Calculations on the band of the Si-O stretch of OH bonded to Si (mixed with the motion of the slab's own bonds; the higher in wavenumber of 2 such; 2 modes per cell) at the reacting site before the step O-HfCl3* + HCOOH → O-HfCl2(O2CH)* + HCl (earlier: HfCl4 binds at O-H and loses Cl as HCl) on α-cristobalite SiO2(101) with 4.9 single silanols per nm² (1.6 nm² cell) with r2SCAN+rVV10 yield a d_avg of the bonds involved in the stretching mode of 1.615 angstrom, a k∥ (Cartesian, interatomic, along the bond) of 28.7 eV/Å² and a relative contribution of the named vibration to the band of 70 %.